DFT results

| crystal | case | method | remark | Hf 4f7/2 relative binding energy (substrate line set to zero) [eV] |
|---|---|---|---|---|
| aminated (001)-oriented monoclinic HfO2 with surface densities of 3.8 nm⁻² for bridging NH2 and 3.8 nm⁻² for bridging OH | surface Hf atom (bonded to 5 O and N, and to O of the adsorbate; 1.2 Å below the adsorbate-free surface's top heavy atom; one of 2 alike) beside reacted acetylacetone (enol) (split into C5H7O2 (on Hf) and H (on N)), adsorption density 0.95 nm⁻² | HSE06 ΔSCF on r2SCAN+rVV10 geometries | its lab check passed, but had no case like this; the surface is metastable, as it has a lower form; other products may be lower; less sure for a transition metal in a compound | -0.09 |